Simulation summary

monoclinic Tl2KRbBr4 in No. 10 by r2SCAN+rVV10 → energy offset between the first and second valence bands 0.14 eV